First-principles data

DFT (LDA) gives monoclinic ordered MgZn$_2$In$_{0.5}$Ga$_{1.5}$O$_6$ in #6 a heat of formation of -2.2 eV/atom.
r2SCAN+SOC predicts that monoclinic Au$_5$Cu$_2$ in #15 (remark: doubtful: it includes the strain energy of another functional's geometry) has a heat of formation of 0.0 eV/atom.
DFT (LDA) gives tetragonal Y$_3$PdZn$_2$ in #123 (remark: doubtful: it includes the strain energy of another functional's geometry) a heat of formation of -0.5 eV/atom.
DFT (LDA) gives BaSrAgSbO6 in I-4, No. 82 a heat of formation of -2.1 eV/atom.
hybrid DFT (HSE06) gives Ba3Be3As2PH3 in R3 a heat of formation of -0.8 eV/atom.
r2SCAN+D3(BJ) gives a sheet of MnFeS2 in P-4m2 (1 layer) (remark: doubtful: it includes the strain energy of another functional's geometry) a heat of formation of -0.4 eV/atom.
PET-OMAD-S (machine-learned potential) predicts that monoclinic HfScZr$_6$Sb$_4$P$_4$ in #8 has a heat of formation of -1.2 eV/atom.
DFT (r2SCAN) gives Fe5WSi4 in P4/mmm (remark: doubtful: it includes the strain energy of another functional's geometry) a heat of formation of -0.2 eV/atom.
DFT-PBEsol predicts that rhombohedral Pd$_3$Te$_2$ in #155 has a heat of formation of -0.4 eV/atom.
DFT (r2SCAN) predicts that orthorhombic Ir$_8$AgPtCu$_2$ in #44 has a heat of formation of 0.2 eV/atom.
DFT (r2SCAN) gives Ag4TeS5 in I4/m a heat of formation of 0.0 eV/atom.
hybrid DFT (HSE06) predicts that β-Li$_3$TaO$_4$ (remark: doubtful: it includes the strain energy of another functional's geometry) has a heat of formation of -2.6 eV/atom.